DFT results

We ran optB88-vdW on Na₄AuCoO₅ (space group Cmcm) and found that its largest spin moment on one atom is 2.786 μB.
We ran r2SCAN+D3(BJ)-ATM on Re substituting for W in ZnWO4 (space group P2/c) (1 in 4) (remark: doubtful: differences from other cells or methods may come from unequal k-meshes, smearings or other settings) and found that its largest spin moment on one atom is 0.447 μB.
When Fe₂Nb₂O₇ (space group C2/m) is calculated with PBEsol+U, the largest spin moment on one atom is 3.771 μB.
We ran r2SCAN on Cs₃MnH₅ (space group I4/mcm) and found that its largest spin moment on one atom is 3.694 μB.
When substitutional S on the O site (5-fold site) in LaFeO₃ (lanthanum ferrite) (space group Pnma) (sublattice concentration 1/24) is calculated with HSE06, the largest spin moment on one atom is 4.110 μB.
When the (11-20) surface of RbCrSe2 (space group P-3m1) (3.8 Å film) is calculated with optB86b-vdW+U+SOC, the largest spin moment on one atom is 3.303 μB and the largest orbital moment on one atom, in size is 0.014 μB.
We ran HISS on Na₃CrSiCO₇ (space group P2₁/m) and found that its largest spin moment on one atom is 2.567 μB.
We ran PBEsol on the (100) CeCo₂Ge₂ surface (space group I4/mmm) (d_slab = 4.0 Å) and found that its largest spin moment on one atom is 0.000 μB.
We ran r2SCAN on K₂MnCl₆ (potassium hexachloromanganate(IV)) (space group Fm3̄m) and found that its largest spin moment on one atom is 3.063 μB.
We ran BEEF-vdW on NpOS (space group P4/nmm) and found that its largest spin moment on one atom is 3.230 μB.
We ran HSE06 on ErOF (erbium oxyfluoride) (space group R3̄m) and found that its largest spin moment on one atom is 2.954 μB.
We ran mBEEF on SnBi11Se9O12 (space group Amm2) (remark: doubtful) and found that its largest spin moment on one atom is 0.000 μB.
We ran r2SCAN on CuCr₄AlSe₈ (space group F4̄3m) and found that its largest spin moment on one atom is 3.159 μB.
When the (111) Rb₂ReI₆ surface (space group Fm3̄m) (d_slab = 6.5 Å) is calculated with HSE06 (remark: not the ground state), the largest spin moment on one atom is 2.431 μB.
We ran N12 on a (010)-oriented slab of RbCo₃O₆ (film thickness ~13 Å, plane indexed on the ordered lattice, Ir replacing the outermost Co atoms) and found that its largest spin moment on one atom is 0.720 μB.
When the (010) Na₂AuCoO₄ surface (space group Amm2) (d_slab = 9.0 Å) is calculated with r2SCAN+rVV10 (remark: not the ground state), the largest spin moment on one atom is 1.627 μB.